- BeHg6Te7 (R3, #146), Te_{i}⁰ defect, 28-atom cell, from the pure elements: HSE06 hybrid DFT (remark: doubtful: it includes the strain energy of another functional's geometry) E_form 1.7 eV
- Ir7Pt (Fm-3m, #225), Pt_{Ir}⁰ defect (next to 10 Ir and 2 Pt), 32-atom cell, Pt-rich: DFT-LDA (remark: doubtful: it includes the strain energy of another functional's geometry) E_form 0.1 eV
- Sc4ZrCu (P4/mmm, #123), Sc_{Cu}⁰ defect, 24-atom cell, from the pure elements: r2SCAN+rVV10 E_form 1.8 eV
- Sc8C2O (C2/m, #12), H_{i}⁰ defect, 33-atom cell, from the pure elements: r2SCAN meta-GGA E_form -0.9 eV